Calculated properties

AlIr in R-3m, (11-20)-oriented surface, 7.0 Å film by LDA (remark: doubtful) -> electronic density of states near the Fermi level (within about 0.2 eV) 0.667 states/eV per atom
Hf3CoPd2Ge3 in Amm2 by r2SCAN -> electronic density of states near the Fermi level (within about 0.2 eV) 0.548 states/eV per atom
VSiC2 in R3m, (11-20)-oriented surface, 4.6 Å film by PBEsol -> electronic density of states near the Fermi level (within about 0.2 eV) 0.406 states/eV per atom
Cr3S4-type tricobalt tetraselenide, (0 0 1)-oriented surface, 10.6 Å film by PBEsol -> electronic density of states near the Fermi level (within about 0.2 eV) 0.911 states/eV per atom, largest atomic spin magnetic moment 0.000 μ_B
beta-FeB in Pnma, (010) surface, 7.4 Å film by r2SCAN -> electronic density of states near the Fermi level (within about 0.2 eV) 0.509 states/eV per atom, near-EF spin polarization -54.83 %, largest atomic spin magnetic moment 2.177 μ_B
SrZrGaSb in Amm2 by PBE -> electronic density of states near the Fermi level (within about 0.2 eV) 0.652 states/eV per atom, average electron speed at the Fermi level 3.425 10⁵ m/s
PdAuSn2 in P-3m1, (11-20)-oriented surface, 8.3 Å film by PBE (remark: doubtful) -> electronic density of states near the Fermi level (within about 0.2 eV) 0.528 states/eV per atom
ThCr2Si2-type BaRh2As2 in I4/mmm, (1 0 1)-oriented surface, 11.5 Å film by PBEsol -> electronic density of states near the Fermi level (within about 0.2 eV) 0.518 states/eV per atom
MnFePBr in Pmm2, isolated sheet, 1 layer by rVV10 -> electronic density of states near the Fermi level (within about 0.2 eV) 0.736 states/eV per atom, near-EF spin polarization 46.43 %, largest atomic spin magnetic moment 2.367 μ_B
TiPtSi2 in Pmn21, (0 1 0)-oriented surface, 5.5 Å film by PBE+rVV10L -> electronic density of states near the Fermi level (within about 0.2 eV) 0.804 states/eV per atom
Au2AgPd in P-6m2 by PBE -> electronic density of states near the Fermi level (within about 0.2 eV) 0.400 states/eV per atom, average electron speed at the Fermi level 7.960 10⁵ m/s
ordered WGe0.5Si1.5 in Amm2, (0 1 0)-oriented surface, 9.2 Å film by PBEsol (remark: doubtful) -> electronic density of states near the Fermi level (within about 0.2 eV) 0.507 states/eV per atom
YNbSi4 in Amm2, (0 1 0)-oriented surface, 5.5 Å film by PBE -> electronic density of states near the Fermi level (within about 0.2 eV) 0.755 states/eV per atom
rocksalt indium nitride, (0 0 1)-oriented surface, 16.3 Å film by PBEsol -> electronic density of states near the Fermi level (within about 0.2 eV) 0.054 states/eV per atom
L12 TiCo3 in Pm-3m, (111) surface, 6.1 Å film by PBE -> electronic density of states near the Fermi level (within about 0.2 eV) 1.086 states/eV per atom, near-EF spin polarization -56.35 %, largest atomic spin magnetic moment 1.278 μ_B
NiH in Fm-3m, (001) surface, 9.3 Å film by PBE (remark: doubtful) -> electronic density of states near the Fermi level (within about 0.2 eV) 0.543 states/eV per atom
diamond-cubic Ge in Fd-3m by WC -> electronic density of states near the Fermi level (within about 0.2 eV) 0.019 states/eV per atom
cubic palladium diselenide, (1 1 0)-oriented surface, 8.8 Å film by PBE -> electronic density of states near the Fermi level (within about 0.2 eV) 0.571 states/eV per atom
hcp palladium in P63/mmc, (0001)-oriented surface, 9.1 Å film by PW91 -> electronic density of states near the Fermi level (within about 0.2 eV) 2.370 states/eV per atom
PdSbTe in P213, (001) surface, 10.0 Å film by optB86b-vdW -> electronic density of states near the Fermi level (within about 0.2 eV) 0.429 states/eV per atom
WTiO4 in I-4m2, (1 0 0)-oriented surface, 5.8 Å film by PBE -> electronic density of states near the Fermi level (within about 0.2 eV) 0.345 states/eV per atom
TaSSe in R3m, isolated sheet, 3 layers by LDA -> electronic density of states near the Fermi level (within about 0.2 eV) 0.777 states/eV per atom
B2 AlPt in Pm-3m, (1 1 0)-oriented surface, 8.7 Å film by PBEsol -> electronic density of states near the Fermi level (within about 0.2 eV) 0.393 states/eV per atom
WMoSi4, (010) film, about 8 Å thick ({001} on the underlying tetragonal axes), with Al for the outermost Si by PW91 (remark: doubtful) -> electronic density of states near the Fermi level (within about 0.2 eV) 0.764 states/eV per atom